[HSE06-D3(BJ)//r²SCAN+rVV10] clean Si(001)-2×1, strained by +1.5% in its plane, reaction SiH4(g) → SiH3* + H* (dissociative adsorption) at the two atoms of one dimer (bare Si and bare Si), 2.44 nm² cell (remark: r2SCAN+rVV10 missed its lab check on barriers): energy barrier measured from the adsorbed state = 0.21 eV, apparent activation energy (TS relative to the separated reactants) = -0.27 eV, activation energy of the reverse reaction = 2.03 eV
[HSE06-D3(BJ)//r²SCAN+rVV10] bare Ge(001)-2×1 surface, reaction C (second layer) + Ge (top layer) → C (top layer) + Ge (second layer) (direct exchange between the top two layers; the two bonded atoms swap places directly, with no adatom or vacancy to help), in-plane supercell area 2.56 nm² (remark: not checked against measurements): activation barrier = 2.07 eV, activation energy of the reverse reaction = 2.23 eV
[HSE06-D3(BJ)//r²SCAN+rVV10] amorphous Si₃N₄ film surface with NH₂ and NH site densities of 4.3 and 4.3 nm⁻², respectively, reaction HexSH → C6H13S* + H* (by S-H scission, opening one of the surface's Si-N bonds; HexSH = hexanethiol), in-plane cell area 1.16 nm² (remark: r2SCAN+rVV10 missed its lab check on barriers; its edge-sharing tetrahedra may be unusually reactive; one patch of a glass that a learned potential made; the slab has a lower form): reaction barrier from the adsorbed state = 0.74 eV, apparent barrier (transition state vs. separated reactants) = -0.28 eV
[HSE06-D3(BJ)//r²SCAN+rVV10] a-SiO₂ with an OH site density of 4.1 sites/nm², reaction aniline → NHPh* + H* (by N-H scission, opening one of the surface's Si-O bonds), in-plane cell area 1.45 nm² (remark: r2SCAN+rVV10 missed its lab check on barriers; one patch of a glass that a learned potential made; the slab has a lower form): reaction barrier from the adsorbed state = 1.81 eV, apparent barrier (transition state vs. separated reactants) = 0.65 eV